Calculated properties

[DFT-r2SCAN] KTl2InBr4 (P2/m): mean bond length between the K site and its 6 nearest neighbours = 3.295 Å
[DFT-PBEsol] KC2O2 (C2/m, monoclinic): mean bond length between the K site and its 6 nearest neighbours = 2.748 Å
[DFT-r2SCAN] K2YBiTe4 (P2/m, monoclinic): mean bond length between the K site and its 6 nearest neighbours = 3.532 Å
[DFT-PBEsol] K3EuBi2S6 (C2/m, monoclinic): mean bond length between the K site and its 6 nearest neighbours = 3.171 Å